First-principles data

With rev-vdW-DF2 on r2SCAN+rVV10 geometries, we obtain for Na/1T-SnS2 monolayer with one upper-face S monovacancy (one Na atom, no substrate) (remark: the same calculation in r2SCAN+rVV10 missed its lab check) a binding energy at the global-minimum site with respect to the free atom, positive if bound of 2.58 eV, a penetration transition-state energy vs. free atom of -0.77 eV, a lowest-energy-site energy with respect to an adatom on the pristine monolayer of -0.29 eV and an energy at the through-sheet saddle point with respect to an adatom on the defect-free sheet of 1.52 eV.
Calculations on a Zn atom (bonded to 4 O; 3.95 Å from the defect) at an O vacancy (charge +2; the missing O was bonded to 2 In and 2 Zn; nearest metals In at 2.2 Å, Zn at 2.5 Å, Zn at 2.5 Å, In at 2.7 Å and In at 3.2 Å) in amorphous InZnO_x (In/Zn = 1/3) with DFT (r2SCAN) (remark: such values missed their lab check; a learned potential made the glass; the sign means little, as η is near 1) yield a ⁶⁷Zn C_Q of 8.6 MHz and a η (EFG) of 0.93.
With HSE06 on r2SCAN geometries, we obtain for an In atom (bonded to 6 O at 2.11 to 2.53 Å) in amorphous InGaO_x (In/Ga = 3/1) (pristine structure from quench run 4) (remark: such values missed their lab check, which had only other elements; a learned potential made the glass) a C_Q(¹¹⁵In) of 257 MHz.
Calculations on a free-standing (010) slab of monoclinic (P21/c) ZrO2 with 6 cation layers (27 Å² surface cell, each side modified by 1 × (−3 O, +2 N)) with r2SCAN+rVV10 (remark: not checked against measurements) yield a distance between cation planes 1 and 2, counting inward from the surface (average of top and bottom faces) of 2.463 Å, a distance between cation planes 2 and 3, counting inward from the surface (average of top and bottom faces) of 2.623 Å and a distance between cation planes 3 and 4, counting inward from the surface (average of top and bottom faces) of 2.618 Å.
With DFT (r2SCAN), we obtain for self-trapped holes (a peroxide at charge +2) in amorphous In-Ga-Zn oxide (In:Ga:Zn = 10:1:1) (on atoms within a few Å of an O site at the top of the valence band, originally bonded to Ga at 1.89 Å, In at 2.10 Å, In at 2.25 Å, In at 2.38 Å, Fermi level at the conduction band minimum, against the perfect film) (remark: a learned potential made the glass; not checked against measurements, and a related check on crystals missed; a single hole may be bound too weakly; one site in one model; the holes would rather be in the valence band) a formation energy at charge +1 of 1.22 eV.
Calculations on a freestanding ZnO thin film with (0001) orientation and 2 cation layers derived from the wurtzite structure (P63mc) (2×2 slab, F⁻ on the positive side and H⁺ on the negative side, each at a coverage of 2 per 36 Å²) with HSE06 on r2SCAN+rVV10 geometries (remark: not checked against measurements; rough, as the bare film leaves this phase) yield a total-energy change per pair of compensating surface charges, relative to the bare film, with HF consumed (negative if favored) of -0.947 eV.
Calculations on an I atom (in ISi; bonded to Si) of reacted SiI4 (split into ISi (on Ru) and 3 × I (on Ru)) on pristine RuAl(110) (areal coverage of 1.00 per square nanometer) with r2SCAN+rVV10 (remark: other products may be lower) yield a length of the I–Si bond of 2.45 Å and a height relative to the topmost heavy atom of the surface before adsorption of 4.2 Å.
With r2SCAN+rVV10, we obtain for wurtzite GaN co-doped with Zn (8.33% of cation sites) and Zr (8.33% of cation sites) (relaxed lattice parameters and positions (zero stress), one Ga40Zn4Zr4N48 SQS, no configurational averaging) a volume/cation of 23.37 Å^3, a c/a lattice parameter ratio of 1.611 and a ⟨u⟩ of 0.3800.
Calculations on the cleavage of the Ge–O bond by HCl in water for the GeCl3-OGeH3 cluster model of GeO2 (3 additional explicit water molecules, 1 M preassociated etchant, associative pathway) with ωB97M-V/C-PCM//B3LYP-D4 (remark: this method missed its lab check) yield a ΔGRC relative to isolated reactants (T = 25 °C) of 30.3 kJ mol⁻¹, a Gibbs free energy of the first transition state (Ge-Cl bond formation) relative to the separated reactants at 25 °C of 44.1 kJ mol⁻¹, a Gibbs energy change from the separated reactants to the first intermediate (adduct) at 25 °C of 42.5 kJ mol⁻¹, a G(TS2) − G(separated reactants) for H transfer at 25 °C of 46.9 kJ mol⁻¹, a relative Gibbs energy of the adduct INT2 (25 °C, separated reactants as zero) of 41.7 kJ mol⁻¹ and a G(TS3, Ge-O breaking) − ΣG(isolated reactants) at 25 °C of 47.0 kJ mol⁻¹.
With HSE06-D3(BJ)//r2SCAN+rVV10, we obtain for the reaction phenol → OPh* + H* (by O-H scission) on a-Al2O3 slab with 7.2 surface OH per nm² (supercell area of 1.11 nm²) (remark: not checked against measurements; one patch of a glass that a learned potential made; the slab has a lower form) an energy change of reaction from isolated reactants to adsorbed products of -1.18 eV.
Calculations on wurtzite AlN co-doped with B (4.17% of cation sites) and Lu (4.17% of cation sites) (relaxed lattice parameters and positions (zero stress), one Al44B2Lu2N48 SQS, no configurational averaging) with r2SCAN+rVV10 yield a longitudinal wave velocity along the c axis at constant electric displacement of 10.32 km/s.
With rev-vdW-DF2, we obtain for Co on Se's site in free-standing monolayer 2H-MoSe2 (remark: a lower bound, as the guest's own compounds aren't counted; not checked against measurements) a formation energy E_f of the neutral defect in the Mo-rich limit, relative to hcp Co of 2.90 eV and a formation energy E_f of the neutral defect in the Se-rich limit, relative to hcp Co of 3.82 eV.
With a mean-field microkinetic model on rev-vdW-DF2 (worse than guessing on published processes), we obtain for the Ir(acac)3/SiH2I2 thermal ALD process for IrSi on Si-terminated IrSi(011) (b < a < c) (doses: 10 Pa for 2 s then 100 Pa for 10 s, with 5 s purges, acac: acetylacetonate) (remark: this model missed its lab check; growth from the precursor alone may be false; the model has no sink for the precursor's carbon, so any that stays limits growth; some by-products' volatility is assumed; by-products leave only because the model's crowding weakens their binding; unlimited, CVD-like growth from an endless supply of gas, off the film's composition, with solid SiO2 favoured) a net number of Ir atoms deposited per unit area per cycle at 400 °C of 60 atoms/nm² and a net number of Si atoms deposited per unit area per cycle at 400 °C of 100 atoms/nm².
Calculations on the SnHCl + H⁺ + 2e⁻ channel in the electron ionization of gas-phase SnH2Cl with r2SCAN-D4//ωB97X-D3(BJ) (remark: not checked against measurements) yield a thermochemical onset at 0 K of 15.29 eV.
Calculations on the gas-phase reaction As(iPr)3 → AsH(iPr)2 + propene with r2SCAN-D4//PBE0-D3(BJ) (remark: not checked against measurements) yield a heat of reaction at 298 K (ΔH, negative if exothermic) of 87.7 kJ mol⁻¹.
Calculations on the surface reaction NH3* + Cl* → NH2* + HCl* on the Si-terminated TaSi2(10-12) surface with r2SCAN+rVV10//rev-vdW-DF2 (remark: the same calculation in rev-vdW-DF2 missed its lab check) yield an activation energy relative to the separately adsorbed reactants of 1.41 eV.
With DD-PBE0, we obtain for nitrogen substituting for oxygen in amorphous InGaZnO4 with a low density of 5.53 g/cm³ (O site originally coordinated by Ga (1.85 Å) and two Zn (1.87 and 1.97 Å)) (remark: a learned potential made the glass; not checked against measurements, and a related check on crystals missed; one site in one model) a transition level (-/+) below Ec of 0.90 eV and a transition level (-/+) above Ev of 2.82 eV.
Calculations on an N atom (bonded to 3 Si at 1.77 to 1.82 Å; 1.0 Å into the 4H-SiC from the interface at the C face (000-1) of 4H-SiC) in a stack of nitrided SiO2 on the polar faces of 4H-SiC with PBEsol ΔSCF on HSE06 geometries (remark: atoms' shifts narrowly missed their lab check; one small model of the interface) yield a N 1s XPS peak position in binding energy (4H-SiC VBM at zero, calibrated to one measured peak) of 397.00 eV.
With B3LYP-D4/C-PCM, we obtain for the third intermediate in the aqueous cleavage of the Al-O bond of Al(OH)2(H2O)-OSi(OH)3 (a cluster model of a silicate of Al) by two HF (3 further explicit waters, etchant at 1 mol/L, its parts already together, a path on which the metal first binds the new group; at this point: with the bond whole and a new group other than water on the metal) an Al(central)–O(leaving) bond length of 2.012 Å.
With ωB97M-V/SMD//B3LYP-D4, we obtain for Si-O bond breaking (silylated oxide or low-k film cluster: Si(CH3)3-OSi(OH)3, etching species: HF2⁻, solvent: water) (associative attack at 1 molar etchant, with 3 more water molecules included explicitly) (remark: this method missed its lab check; in ωB97M-V/SMD it lies below a neighboring minimum, so is no barrier from that side) a free energy of activation from the separated reactants to the first transition state at 25 °C (Si–F bond formation with 2 hydrogen transfers) of 81.4 kJ mol⁻¹ and a ΔG(separated reactants → TS2) for Si–O bond cleavage with transfer of hydrogen at 25 °C of 70.9 kJ mol⁻¹.
With ωB97M-V//ωB97X-D3(BJ), we obtain for electron-impact ion-pair formation from gas-phase SF5Br giving SF5⁺ and Br⁻ (remark: not checked against measurements) a thermochemical onset at 0 K of 8.20 eV.
Calculations on the gas-phase reaction Sb(NHMe)3 → SbH(NHMe)2 + HN=CH2 with ωB97M-V//PBE0-D3(BJ) (remark: not checked against measurements) yield a single-step enthalpy barrier at 298 K of 207.1 kJ mol⁻¹, a ΔG‡ (298 K, 1 bar), one step of 209 kJ mol⁻¹, a ΔG‡ (500 K, 1 bar), one step of 210 kJ mol⁻¹ and a ΔG‡ (700 K, 1 bar), one step of 211 kJ mol⁻¹.
With HSE06 ΔSCF on r2SCAN geometries, we obtain for Ir_i in α-GaN (charge +1, atom: Ga with 3 N at 1.88 to 2.12 Å and 1 Ir at 2.29 Å, 2.3 Å from the defect) (remark: such values missed their lab check, which had only other elements) a Ga 2p binding energy shift with respect to the pristine bulk of 0.68 eV.
Calculations on the step SiI(ad) + H(ad) → HI(ad) + Si(ad) on the Si termination of PtSi(011) in the b < a < c cell setting with RPBE//rev-vdW-DF2 (remark: not checked against measurements) yield a ΔrE for separately adsorbed species of 1.68 eV.